Calculated properties

Compound, System, Theory, Remark, Total energy relative to monoclinic [meV per formula unit]
"Al/Mo-codoped ZrO₂ in the antipolar Pbca phase, 12.5 cation% Al and 6.25 cation% Mo", "stress-free, one quasi-random Zr26Al4Mo2O64 cell", DFT-r2SCAN, not checked against measurements; the monoclinic phase is strongly distorted, 102.8